{"formula": "CrCl3", "case": "sheet", "xc": "HSE03", "ionization potential [eV]": 8.5}
{"formula": "GeO", "case": "sheet", "xc": "MS2", "ionization potential [eV]": 5.9}
{"formula": "Sb6SSe4Te4", "case": "2D form", "xc": "DFT (LDA)", "remark": "doubtful", "ionization potential [eV]": 5.6}
{"formula": "molybdenum diselenide", "case": "2D form, under an in-plane biaxial strain of -1%", "xc": "r2SCAN+rVV10", "ionization potential [eV]": 5.5}
{"formula": "AgP2BiSe6", "case": "2D form, under an in-plane biaxial strain of +3%", "xc": "DFT-PBE", "ionization potential [eV]": 5.7}
{"formula": "BiSbS3", "case": "2D form, +1.5% in-plane uniaxial strain perpendicular to the shortest lattice vector", "xc": "DFT (r2SCAN)", "remark": "doubtful", "ionization potential [eV]": 6.2}
{"formula": "MoSTe", "case": "2D form", "xc": "revPBE", "remark": "doubtful", "ionization potential [eV]": 4.3}
{"formula": "germanium selenide", "case": "2D form, under an in-plane biaxial strain of -3%", "xc": "DFT (r2SCAN)", "ionization potential [eV]": 4.1}
{"formula": "SnSb2Te4", "case": "2D form, under an in-plane biaxial strain of +2%", "xc": "PBE+SOC", "ionization potential [eV]": 4.9}
{"formula": "Sb2SeTe2", "case": "2D form", "xc": "DFT-PBE", "ionization potential [eV]": 5.0}
{"formula": "Bi2ScIn3Sb2Te12", "case": "sheet, +3% biaxial strain in its plane", "xc": "HSEsol", "ionization potential [eV]": 5.6}
{"formula": "platinum diselenide", "case": "2D form, under an in-plane biaxial strain of +2.4%", "xc": "revPBE", "ionization potential [eV]": 5.7}
{"formula": "Si3C5", "case": "sheet, -0.8% biaxial strain in its plane", "xc": "HSE06@PBE", "remark": "doubtful", "ionization potential [eV]": 5.4}
{"formula": "zirconium molybdate", "case": "2D form, under an in-plane biaxial strain of +2%", "xc": "DFT (r2SCAN)", "ionization potential [eV]": 9.1}
{"formula": "indium(III) iodide", "case": "2D form", "xc": "PBE0@PBE", "ionization potential [eV]": 7.3}
{"formula": "ScSbTe2Se", "case": "sheet", "xc": "DFT-PBEsol", "remark": "doubtful", "ionization potential [eV]": 5.7}
{"formula": "molybdenum ditelluride", "case": "2D form", "xc": "DFT-PBE", "ionization potential [eV]": 4.9}
{"formula": "GeSb2SeTe3", "case": "2D form", "xc": "DFT-PBE", "remark": "doubtful", "ionization potential [eV]": 4.5}
{"formula": "PbI2", "case": "sheet", "xc": "DFT (LDA)", "ionization potential [eV]": 6.4}
{"formula": "W2Se3S", "case": "2D form", "xc": "PW91", "remark": "doubtful", "ionization potential [eV]": 5.3}
{"formula": "Bi2As2SeTe2S3", "case": "2D form, in the Bi2Sb2SeTe2S3 lattice", "xc": "PBE+D4", "ionization potential [eV]": 5.3}
{"formula": "molybdenum disulfide", "case": "2D form, ΔL/L_0 = +1.6% along the in-plane direction orthogonal to a shortest lattice vector, other dimensions clamped", "xc": "DFT-PBEsol", "ionization potential [eV]": 6.0}
{"formula": "WSSe", "case": "2D form, ε = +4% along the shortest lattice translation, zero transverse strain", "xc": "HSE06@PBE", "ionization potential [eV]": 5.5}
{"formula": "Ti2SSe3", "case": "sheet, on the lattice of Sn2SSe3", "xc": "DFT (r2SCAN)", "ionization potential [eV]": 6.3}
{"formula": "lead(II) oxide", "case": "2D form", "xc": "hybrid DFT (HSE06)", "ionization potential [eV]": 5.3}
{"formula": "HfZrS4", "case": "2D form, +1% in-plane uniaxial strain perpendicular to the shortest lattice vector", "xc": "optB88-vdW", "ionization potential [eV]": 6.7}
{"formula": "Y2S3", "case": "sheet", "xc": "HSE06@PBE", "ionization potential [eV]": 7.8}
{"formula": "In5GaSe6", "case": "sheet", "xc": "DFT-PBEsol", "remark": "doubtful", "ionization potential [eV]": 5.9}
{"formula": "ZrSSe", "case": "2D form, in the SnSSe lattice", "xc": "HSE06@PBE", "remark": "doubtful", "ionization potential [eV]": 6.4}
{"formula": "thallium iodide", "case": "2D form, under an in-plane biaxial strain of +6%", "xc": "rev-vdW-DF2", "ionization potential [eV]": 5.8}
{"formula": "SnPtS4", "case": "2D form", "xc": "DFT-PBEsol", "ionization potential [eV]": 6.1}
{"formula": "tin diselenide", "case": "2D form", "xc": "DFT (r2SCAN)", "ionization potential [eV]": 6.3}